DFT results

O-vacancy defect near the interface between Al2O3 and GaN(0001), 2.7 Å into the amorphous Al2O3 from interface 1, the Ga face, (0001), of GaN against Al2O3, at a site bonded to 3 Al
functional: HISS
remark: one site in one model; includes a wider rearrangement of the stack; a nearby site is lower; a lower state of another sort isn't counted; the carrier is trapped on other atoms nearby; not converged with the cell's size; a lower structure may be missing; the same calculation in HSE06 missed its lab check
effective U for charge state +1: -1.28 eV